Calculated properties

- tetragonal NiPdCaP2 (space group I-4m2), ε_[001] = +2.4%, uniaxial: DFT-LDA density of electronic states g(E) within roughly 0.2 eV on either side of the Fermi level 0.464 states/eV per atom
- trigonal Al2CaC2 (space group P-3m1): OFR2 volume per atom 12.9 Å3/atom
- cubic InPdNiSc (space group F-43m): DFT (PBEsol) computed bandgap energy 0.00 eV
- TiTa2V3N6 (space group P3m1): r2SCAN+D3(BJ) density of electronic states g(E) within roughly 0.4 eV on either side of the Fermi level 0.310 states/eV per atom
- rhombohedral AlYCO (space group R-3m): SG4 directionally averaged hole effective mass (harmonic mean) 0.401 mₑ
- tetragonal AcNaPH (space group P4/nmm): SevenNet-0 (machine-learned potential) wavenumber of the lowest-lying optical phonon at the Brillouin zone centre (negative if imaginary) 73.57 cm-1
- Sc3InS6 (space group R3): MACE-MPA-0 (machine-learned potential) bulk modulus B 76 GPa
- trigonal Zn2MgO3 (space group P3m1), +3% equibiaxial strain in (0001): BEEF-vdW volume per atom 13.0 Å3/atom
- tetragonal Al4ScSb5 (space group I-4): DFT-LDA (remark: without LO-TO splitting) maximum zone-center phonon frequency (no LO-TO splitting) 307 cm-1
- rhombohedral AgLaO3 (space group R-3c): SevenNet-l3i5 (machine-learned potential) formation enthalpy -1.67 eV/atom
- orthorhombic Na2CsRbSeS (space group Imm2): HSE06 hybrid DFT computed lowest direct bandgap 3.164 eV, directionally averaged hole effective mass (harmonic mean) 1.190 mₑ, G_Hill 10.46 GPa, polycrystalline Young's modulus (Hill) 26.85 GPa, Poisson's ratio (Hill) 0.284, longitudinal sound speed in the polycrystalline material 3.217 km/s
- hexagonal WTiS2Te2 (space group P-6m2), ε_[11-20] = -2%, uniaxial: HSE06 hybrid DFT (remark: doubtful: the cells may be in different spin or electronic states, so their differences needn't come from the stated change) net magnetization 0.02 μB per atom
- tetragonal Sn4AgIr (space group P4/mmm): r2SCAN+SOC volume per atom 23.4 Å3/atom
- orthorhombic ZnCd3Te2S2 (space group Pmm2): HSE06 hybrid DFT average distance from Te to its 4 nearest neighbors 2.759 Å
- orthorhombic Ru2C (space group Pnnm): MACE-MPA-0 (machine-learned potential) (remark: doubtful: it relaxed to a cell whose proportions differ from the given one's by over 8%; without LO-TO splitting) maximum zone-center phonon frequency (no LO-TO splitting) 476 cm-1
- rhombohedral SnMgBr6 (space group R-3), +3% equibiaxial strain in (0001): SevenNet-0 (machine-learned potential) volume per atom 32.2 Å3/atom